Calculated properties

clean Ge-terminated Si(001)-(2×1), reaction Al (second layer) + Ge (top layer) → Al (top layer) + Ge (second layer) (direct exchange between the top two layers; the two bonded atoms swap places directly, with no adatom or vacancy to help), 2.36 nm² surface cell by r2SCAN+rVV10 (remark: not checked against measurements) => E_a (relative to an intermediate) 1.20 eV, barrier for the reverse reaction 1.51 eV
amorphous SiO2 with 4.1 OH/nm², reaction O-H* + O-SiH3* → (O)2SiH2* + H2 (later ligand exchange; following O-H* + SiH3(NiPr2) → O-SiH3* + HNiPr2; the grafted Si is bonded to one O of the surface), 1.45 nm² surface cell by RPBE//r2SCAN+rVV10 (remark: r2SCAN+rVV10 missed its lab check on barriers; one patch of a glass that a learned potential made) => activation barrier 1.39 eV, reverse activation energy from the adsorbed products 1.95 eV
clean Si(111)-2×2 with adatoms, reaction Si2H6(g) → Si2H5* + H* (dissociative adsorption; Si2H5 goes to the Si rest atom and H to the Si adatom) at an adatom and the nearest rest atom (bare Si and bare Si), 1.54 nm² cell by r2SCAN+rVV10 (remark: this method missed its lab check on barriers; a lower path may exist) => activation barrier from the adsorbed state 0.63 eV, transition-state energy relative to the separated reactants 0.27 eV, barrier for the reverse reaction 2.35 eV, overall kinetic barrier (largest cumulative energy climb between any state and a later one) 0.63 eV
Si3N4 (amorphous, surface F: 4.3 nm⁻², surface NH: 4.3 nm⁻²), etch step (*N)2SiF2 + CHF3(g) → (*N)SiF3 + *N(CHF2) (CHF3 breaking the Si-N back bond; once the site has reacted with 1 HF), 1.16 nm² slab cell, reaction at the Si with starting bonds of 1.58 and 1.58 Å to F and 1.72 and 1.74 Å to N, of which the 1.72 Å one is cleaved by HSE06-D3(BJ)//r2SCAN+rVV10 (remark: r2SCAN+rVV10 missed its lab check on barriers; its edge-sharing tetrahedra may be unusually reactive; one patch of a glass that a learned potential made; one site of one small amorphous model; the surface is metastable, as it has a lower form) => energy barrier from the adsorbed reactants to the transition state 3.31 eV, transition-state energy relative to the separated reactants 2.95 eV, reverse activation barrier 3.55 eV, E_a,overall (largest value of later-state energy minus earlier-state energy) 3.31 eV